Simulation summary

Q: What does HSE03 give for BaNi in P63/mmc?
A: The volume is 27.4 Å³/atom.

Task: estimate the SevenNet-l3i5 (machine-learned potential) result for orthorhombic ordered Ge0.3Si0.7 in No. 44 (under uniaxial strain of +1% in the [010] direction).
Answer: volume 21.5 Å³/atom

Q: What does TPSS give for tetragonal PtFe2Pd in No. 123?
A: The density of states N(E) averaged over approximately E_F ± 0.4 eV is 0.728 states/eV per atom, the spin polarization near the Fermi level is -53.11 % and the highest spin moment of any atom is 2.966 Bohr magnetons.

Task: estimate the r2SCAN result for rhombohedral NaGaSe2 in No. 166 (at the lattice parameters of InGaSe2).
Answer: computed band-gap energy 0.71 eV

Task: estimate the PBEsol result for monoclinic Au6P3Te2Se in No. 8.
Answer: compression modulus 77 GPa

Q: What does PBEsol give for ScZrRu2 in P4/mmm (remark: without LO-TO splitting)?
A: The highest Γ-point phonon frequency is 311 cm-1.

Q: What does HISS give for cubic TiRh2In in No. 225?
A: The volume is 15.2 Å³/atom.

Q: What does PBEsol give for monoclinic TaNbWCu3 in No. 6?
A: The volume is 14.2 Å³/atom.